Calculated properties

[r2SCAN+D4] ICl (Aem2): net magnetization = 0.00 μB per atom
[r2SCAN+U] Co₂NiCuO₄ (P2/m, #10): net magnetization = 0.38 μB per atom
[r2SCAN+rVV10] PdCs₃ClF₄ (Imm2, #44): net magnetization = 0.00 μB per atom
[DFT-r2SCAN] LaSn2Bi (P4/mmm): net magnetization = 0.00 μB per atom
[r2SCAN+rVV10] PtPdPo₂ (P3̄m1, #164): net magnetization = 0.00 μB per atom
[r2SCAN+rVV10] InCsSBr₂ (P2₁/c, #14): net magnetization = 0.00 μB per atom
[DFT-r2SCAN] SnGeO₃ (R3̄, #148): net magnetization = 0.00 μB per atom
[DFT-r2SCAN] HgNi₃CsS₂ (R3̄m, #166): net magnetization = 0.00 μB per atom
[r2SCAN+rVV10] Pb (Fm-3m): net magnetization = 0.00 μB per atom
[r2SCAN+rVV10] Cs2AuSbCl6 (Fm-3m): net magnetization = 0.00 μB per atom
[DFT-PBE] HfCuLiSe₃ (Cmc2₁, #36): net magnetization = 0.00 μB per atom
[rev-vdW-DF2] AlSrSi (P6̄m2, #187): net magnetization = 0.00 μB per atom
[r2SCAN+rVV10] ZnMg₂Sb₂ (P3m1, #156): net magnetization = 0.00 μB per atom
[rev-vdW-DF2] ScSCl (Pmmn, #59): net magnetization = 0.00 μB per atom
[DFT-r2SCAN] Ac2Th2O6Te (I4/mmm): net magnetization = 0.00 μB per atom
[DFT-r2SCAN] Ta2Ni3Pt3 (P21/m): net magnetization = 0.00 μB per atom